compound	space group	case	functional	result
Al2 Ga2 S2 Se1 Te1	Cm, no. 8	-	r²SCAN+D3(BJ)	hole effective mass (harmonic mean over directions) 0.522 m0; median optical transition energy 5.418 eV; Ga$_4$TeSeS$_2$–Al$_4$TeSeS$_2$ mixing energy (Cm endmembers as reference) -15.05 meV per atom
NbNi17	C2/m	middle pair	PBEsol	shortest Nb···Nb pair distance d$_{min}$ 3.494 Å